Simulation summary

Task: estimate the r²SCAN result for HoCoSi (Pnma, orthorhombic).
Answer: bulk modulus K 102 GPa

Q: What does r²SCAN give for Mn4Fe3Ga2 (P-1, triclinic)?
A: The ρ_calc is 7.27 g/cc, the energy relative to competing phases is 83 meV atom⁻¹, the E_coh is 3.68 eV atom⁻¹ and the density of states at the Fermi energy is 0.51 per eV per atom.

Q: What does r²SCAN give for Cs2MgSnCl6 (Fm-3m, cubic)?
A: The bulk modulus K is 31 GPa.

As measured, BAs (F-43m) has a density of 5.22 g/cm³.
Q: What does r²SCAN give for cubic boron arsenide?
A: The ρ_calc is 5.20 g/cc, the energy relative to competing phases is 19 meV atom⁻¹ and the E_coh is 4.63 eV atom⁻¹.

Q: What does PBEsol give for Hf2IrAl3 (P63/mmc, hexagonal)?
A: The total magnetic moment per atom is 0.00 μ_B/atom.

Task: estimate the r²SCAN result for RbZnBrCl2 (Pnma, orthorhombic).
Answer: ρ_calc 3.29 g/cc, energy relative to competing phases 42 meV atom⁻¹ and E_coh 2.86 eV atom⁻¹

Q: What does r²SCAN, with independent particles give for Dy3PbC (Pm-3m, cubic)?
A: The optical constant k of the film at 365 nm is 2.30 and the real part of the film's complex refractive index at 365 nm is 3.35.

Q: What does r²SCAN give for Ba9La2Ti12O36 (Cm) (remark: without LO-TO splitting)?
A: The highest-frequency Γ mode without LO–TO splitting is 807 cm^-1.

Q: What does Boltzmann equation in r²SCAN+U give for K16Na2Ni9O18 (I4/mmm, tetragonal) (temperature: 300)?
A: The r2SCAN+U BTE mode-averaged phonon linewidth normalized by frequency at 300 K is 8.25 %.

Task: estimate the r²SCAN result for Au5CdSi (P4/mmm, tetragonal).
Answer: elastic shear modulus 27 GPa and modulus of elasticity in tension 75 GPa

Task: estimate the strained cells' levels (r²SCAN, without spin-orbit coupling) result for Ca3Al2Sb4 (Pnnm) (temperature: 900, bands: hse06, carriers: holes, doping: 19).
Answer: DP constant for holes 1.9 eV

Q: What does HSE06 give for HfO(SeO3) (Pnma, orthorhombic)?
A: The calculated VBM–CBM gap is 5.45 eV.